DFT results

Task: estimate the r2SCAN+rVV10+SOC result for hafnium atom replacing sulfur in a free-standing 2H-WS2 monolayer (remark: such values missed their lab check).
Answer: trap level E_t − E_v (0/+) -0.02 eV, trap depth E_c − E_t (0/+) 1.73 eV, absolute (+1/0) transition level (vacuum level = 0) -5.74 eV, trap level E_t − E_v (−/0) 2.16 eV, trap depth E_c − E_t (−/0) -0.45 eV and absolute (0/-1) transition level (vacuum level = 0) -3.56 eV

Q: What does dielectric-dependent range-separated hybrid r2SCAN give for the intralayer Se interstitial in freestanding monolayer 2H-WSe2 under 2% biaxial tensile strain (remark: the same atoms are lower as another defect; such values missed their lab check)?
A: The trap level E_t − E_v (0/+) is 0.89 eV, the trap depth E_c − E_t (0/+) is 1.40 eV, the absolute (+1/0) transition level (vacuum level = 0) is -4.96 eV, the trap level E_t − E_v (−/0) is 2.08 eV, the trap depth E_c − E_t (−/0) is 0.21 eV and the absolute (0/-1) transition level (vacuum level = 0) is -3.77 eV.

Task: estimate the r²SCAN result for technetium replacing hafnium in monoclinic hafnia (charge-state-specific ground-state geometry) (remark: not checked against measurements).
Answer: trap level E_t − E_v (−/0) 3.33 eV, shift per unit pressure of the (0/-1) defect level measured from the valence band edge, E_T − E_V 18 meV/GPa and pressure coefficient of E_C − ε(0/-1) -13 meV/GPa

Task: estimate the HSE06 result for nickel replacing boron in boron nitride (#216) (charge-state-specific ground-state geometry) (remark: not checked against measurements).
Answer: trap level E_t − E_v (−/0) 2.73 eV, shift per unit pressure of the (0/-1) defect level measured from the valence band edge, E_T − E_V 6 meV/GPa and pressure coefficient of E_C − ε(0/-1) -3 meV/GPa

Q: What does HSE06 give for an oxygen vacancy in hafnium silicate (#141) (total magnetic moment 0 μB for q = -2 and 1 μB for q = -3) (remark: the spin is unsure)?
A: The trap level E_t − E_v (3−/2−) is 6.69 eV and the trap depth E_c − E_t (3−/2−) is 0.55 eV.

Q: What does HSE06 give for vanadium (V, which isn't a vacancy) on Mo's site in 2H-MoS2 (P63/mmc) (remark: less sure for a partly filled d or f shell; this method missed its lab check)?
A: The trap level E_t − E_v (−/0) is 0.16 eV and the trap depth E_c − E_t (−/0) is 1.28 eV.

Q: What does rev-vdW-DF2 give for N_Se in free-standing monolayer 1T-SnSe2 (remark: such values missed their lab check)?
A: The trap level E_t − E_v (+/2+) is -0.81 eV, the trap depth E_c − E_t (+/2+) is 1.53 eV, the absolute (+2/+1) transition level (vacuum level = 0) is -6.99 eV, the trap level E_t − E_v (0/+) is 0.66 eV, the trap depth E_c − E_t (0/+) is 0.05 eV and the absolute (+1/0) transition level (vacuum level = 0) is -5.51 eV.

Q: What does HSE06 give for Cu on Ga's site in free-standing monolayer GaS (remark: the defect holds the carrier little better than the perfect sheet does; a charge is only barely stable; such values missed their lab check)?
A: The trap level E_t − E_v (+/2+) is -0.71 eV, the trap depth E_c − E_t (+/2+) is 3.95 eV and the absolute (+2/+1) transition level (vacuum level = 0) is -7.49 eV.

Q: What does r2SCAN with HSE06 band edges + a polaron self-interaction correction give for potassium replacing aluminum in zinc-blende aluminum arsenide (remark: may be too deep)?
A: The trap level E_t − E_v (2−/−) is 1.60 eV and the trap depth E_c − E_t (2−/−) is 0.48 eV.

Q: What does DD-RSH-CAM give for interstitial molybdenum in t-zirconium dioxide (remark: a lower state may be missing; less sure for a partly filled d or f shell; a charge may not be stable; this method missed its lab check)?
A: The trap level E_t − E_v (3+/4+) is 3.13 eV, the trap depth E_c − E_t (3+/4+) is 3.53 eV, the trap level E_t − E_v (2+/3+) is 3.33 eV and the trap depth E_c − E_t (2+/3+) is 3.34 eV.

Q: What does r2SCAN with HSE06 band edges give for Rh on La's site in hexagonal La2O3 (P-3m1) (remark: less sure for a partly filled d or f shell; r2SCAN misplaces the host's 4f levels; a charge may not be stable; the host's gap may be too narrow)?
A: The trap level E_t − E_v (+/2+) is 1.48 eV, the trap depth E_c − E_t (+/2+) is 3.80 eV, the trap level E_t − E_v (0/+) is 1.52 eV and the trap depth E_c − E_t (0/+) is 3.76 eV.

Task: estimate the DD-RSH-CAM result for erbium replacing zirconium in zirconium silicate (#141) (remark: a lower state may be missing; a charge may not be stable; this method missed its lab check; 4f levels left out).
Answer: trap level E_t − E_v (−/0) 1.43 eV and trap depth E_c − E_t (−/0) 6.55 eV

Q: What does HSE06 give for N on O's site in amorphous In-Ga-Zn oxide (In:Ga:Zn = 1:1:2) (mean over 3 sites with 2 In + 2 Zn around the replaced O) (remark: a learned potential made the glass; not checked against measurements, and a related check on crystals missed)?
A: The trap level E_t − E_v (−/+) is 1.53 eV.

Q: What does DD-r2SCAN give for the hydrogen-lithium pair (H_i–Li_Ga) in wurtzite gallium nitride (total magnetic moment 2 μB for q = +1 and 1 μB for q = 0)?
A: The trap level E_t − E_v (0/+) is 0.36 eV and the trap depth E_c − E_t (0/+) is 3.33 eV.

Q: What does r2SCAN+rVV10 give for P_S in free-standing monolayer 1T-SnS2 (remark: such values missed their lab check)?
A: The trap level E_t − E_v (+/2+) is -0.33 eV, the trap depth E_c − E_t (+/2+) is 2.29 eV, the absolute (+2/+1) transition level (vacuum level = 0) is -7.45 eV, the trap level E_t − E_v (−/+) is 0.91 eV, the trap depth E_c − E_t (−/+) is 1.04 eV and the absolute (+1/-1) transition level (vacuum level = 0) is -6.20 eV.

Task: estimate the rev-vdW-DF2 result for interstitial Se inside the layer of free-standing monolayer InSe (remark: its spin or shape changed in this method; such values missed their lab check).
Answer: trap level E_t − E_v (0/+) -0.21 eV, trap depth E_c − E_t (0/+) 1.67 eV and absolute (+1/0) transition level (vacuum level = 0) -6.37 eV

Task: estimate the DD-RSH-CAM result for interstitial arsenic in alpha-silicon nitride (remark: a lower state may be missing; a charge may not be stable; an unsure finite-size correction; the carriers may be the host's own; this method missed its lab check).
Answer: trap level E_t − E_v (5−/3−) 7.14 eV and trap depth E_c − E_t (5−/3−) 0.11 eV

Task: estimate the r2SCAN with HSE06 band edges result for interstitial carbon in ordered Sc0.125Al0.875N (#8) (atomically ordered alloy) (remark: a lower state may be missing; the host's gap may be too narrow).
Answer: trap level E_t − E_v (2−/−) 4.15 eV and trap depth E_c − E_t (2−/−) 1.19 eV

Task: estimate the r2SCAN with HSE06 band edges result for interstitial copper in boron carbide (#8) (remark: a lower state may be missing; less sure for a partly filled d or f shell; the host's gap may be too narrow).
Answer: trap level E_t − E_v (−/+) 3.05 eV and trap depth E_c − E_t (−/+) 0.75 eV

Task: estimate the DD-r2SCAN result for a silicon self-interstitial in alpha-quartz silica (#154) (charge-state-specific ground-state geometry) (remark: a doubtful state; not checked against measurements).
Answer: trap level E_t − E_v (2+/4+) 3.94 eV

Task: estimate the HSE06 result for a substitutional niobium atom in diamond cubic silicon (#227) (total magnetic moment 1 μB for q = 0 and 2 μB for q = -1).
Answer: trap level E_t − E_v (−/0) 0.65 eV and trap depth E_c − E_t (−/0) 0.49 eV
Measurements on Si (Fd-3m) find a defect level below the conduction band of 0.28 eV (for Nb, acceptor, Nb implanted, junction space-charge techniques).

Task: estimate the r²SCAN result for C on O's site next to a vacancy of O in alpha-Al2O3 (R-3c) (in its lowest form at each charge) (remark: its two charges lie on unlike sites or axes; not checked against measurements).
Answer: trap level E_t − E_v (+/2+) 1.93 eV, shift per unit pressure of the (+2/+1) defect level measured from the valence band edge, E_T − E_V 19 meV/GPa and pressure coefficient of E_C − ε(+2/+1) 31 meV/GPa

Q: What does HSE06 give for Ga_Ge substitutional impurity in free-standing monolayer GeS with a puckered honeycomb lattice (remark: such values missed their lab check)?
A: The trap level E_t − E_v (0/+) is 0.80 eV, the trap depth E_c − E_t (0/+) is 1.66 eV, the absolute (+1/0) transition level (vacuum level = 0) is -4.79 eV, the trap level E_t − E_v (−/0) is 1.43 eV, the trap depth E_c − E_t (−/0) is 1.02 eV and the absolute (0/-1) transition level (vacuum level = 0) is -4.16 eV.

Q: What does dielectric-dependent range-separated hybrid r2SCAN give for an adatom of O on free-standing monolayer 1T-HfS2 (remark: the same atoms are lower as another defect; one charge is never the lowest in HSE06 (negative U); such values missed their lab check)?
A: The trap level E_t − E_v (+/2+) is 0.58 eV, the trap depth E_c − E_t (+/2+) is 2.47 eV, the absolute (+2/+1) transition level (vacuum level = 0) is -6.91 eV, the trap level E_t − E_v (0/+) is 0.45 eV, the trap depth E_c − E_t (0/+) is 2.61 eV and the absolute (+1/0) transition level (vacuum level = 0) is -7.05 eV.

Task: estimate the HISS result for B on Si's site next to a vacancy of C in 4H-SiC (P63mc) (on the hexagonal site of C and the quasi-cubic site of Si, net spin 0 μB at charge +1 and 1 μB at charge 0, in a metastable form at charge +1) (remark: this method missed its lab check).
Answer: trap level E_t − E_v (0/+) 2.43 eV and trap depth E_c − E_t (0/+) 1.25 eV

Q: What does r²SCAN give for lithium replacing indium in c-indium(III) oxide (charge-state-specific ground-state geometry) (remark: not checked against measurements)?
A: The trap level E_t − E_v (2−/0) is 0.91 eV, the shift per unit pressure of the (0/-2) defect level measured from the valence band edge, E_T − E_V is 10 meV/GPa and the pressure coefficient of E_C − ε(0/-2) is 24 meV/GPa.

Task: estimate the HISS result for interstitial manganese in diamond-cubic germanium (#227) (total magnetic moment 5 μB for q = +2 and 4 μB for q = +1) (remark: this method missed its lab check).
Answer: trap level E_t − E_v (+/2+) 0.66 eV and trap depth E_c − E_t (+/2+) 0.40 eV

Task: estimate the HSE06 result for palladium atom replacing molybdenum in a free-standing 2H-MoTe2 monolayer (remark: such values missed their lab check).
Answer: trap level E_t − E_v (+/2+) -0.28 eV, trap depth E_c − E_t (+/2+) 1.85 eV, absolute (+2/+1) transition level (vacuum level = 0) -5.50 eV, trap level E_t − E_v (0/+) 0.29 eV, trap depth E_c − E_t (0/+) 1.28 eV and absolute (+1/0) transition level (vacuum level = 0) -4.93 eV

Q: What does DD-r2SCAN give for a vacancy of La in rhombohedral LaAlO3 (R-3c) (in its lowest form at each charge) (remark: not checked against measurements)?
A: The trap level E_t − E_v (3−/2−) is 1.25 eV.

Task: estimate the DD-r2SCAN result for the vacancy-tungsten pair (V_Ga–W_In) in IGZO (#10) (cations ordered, energetically most favourable configuration at each charge) (remark: not checked against measurements).
Answer: trap level E_t − E_v (+/2+) 1.31 eV, shift per unit pressure of the (+2/+1) defect level measured from the valence band edge, E_T − E_V -17 meV/GPa and pressure coefficient of E_C − ε(+2/+1) 40 meV/GPa

Task: estimate the HSE06 result for a substitutional nitrogen impurity (N_O) in an amorphous oxide of In and Zn in the atomic ratio 1:5 (at an O position whose bonds measured 2.08 and 2.08 Å to Zn and 2.20 and 2.31 Å to In before the defect was created) (remark: a learned potential made the glass; not checked against measurements, and a related check on crystals missed; one site in one model).
Answer: trap level E_t − E_v (−/+) 1.37 eV

Q: What does G0W0@r2SCAN + r2SCAN relaxation energies give for carbon replacing oxygen in wurtzite beryllium oxide (remark: an unsure finite-size correction; the host's gap may be too narrow; not converged with the cell's size; not checked against measurements)?
A: The trap level E_t − E_v (3+/4+) is 2.50 eV.